First-principles data

When trigonal InAl2P2As (P3m1, trigonal) is calculated with PBEsol, the lowest zone-centre optic mode frequency (negative when imaginary) is 54.40 cm⁻¹.
We ran PBE0@PBE on trigonal InAlN2 (11-20) (P3m1, trigonal) (slab thickness = 5.0 Å) and found that its electron affinity χ is 3.84 eV.